α-cristobalite SiO2(101) surface with 4.9 single silanol groups per nm², band of the antisymmetric C-H stretch of CH3 bonded to N (the highest in wavenumber of 3 such; 3 modes per cell) at the reacting site after the step Hf-O-H* + SiH(NMe2)3 → Hf-O-SiH(NMe2)2* + HNMe2 (earlier: HfCl4 binds at O-H and loses Cl as HCl, then H2O replaces the grafted group's Cl with OH, releasing HCl (three times)), 1.6 nm² cell
functional: PBEsol
remark: not checked against measurements; the product may have lower forms; rough, from few k-points
IR intensity per cell summed over both in-plane directions: 13 km/mol